DFT results

clean Mo(110) vs. a-Si3N4, σ(NH2) = 4.3 nm⁻², σ(NH) = 4.3 nm⁻², initial uptake of MoCl5 after the inhibitor p-toluidine (100 Pa; a full layer wherever it stays), precursor at 10 Pa / transition-state theory on r2SCAN+rVV10 (no better than guessing on published processes) (remark: this method missed its lab check on sticking probabilities; first steps on ideal surfaces, not a film's selectivity; one patch of a glass that a learned potential made; the slab has a lower form; this approach missed its lab check on selectivity; uptake on Mo(110) may be too high; uptake on Si3N4 may be too high) / decadic logarithm of the uptake rate ratio r(Mo(110))/r(Si3N4) at 250 °C 0.0 / decadic logarithm of the uptake rate ratio r(Mo(110))/r(Si3N4) at 400 °C 0.1 / decadic logarithm of the uptake rate ratio r(Mo(110))/r(Si3N4) at 550 °C 0.5